Simulation summary

* yttrium tantalum oxide (YTaO4) (space group P-4m2): revPBE theoretical Eg 2.47 eV [lab value: YTaO4 (phase not stated): optical gap = 5.2 eV (luminescence excitation spectrum)]
* scandium nickel silicide (Sc3NiSi3) (space group C2/m): PBEsol volume 16.3 Å^3/atom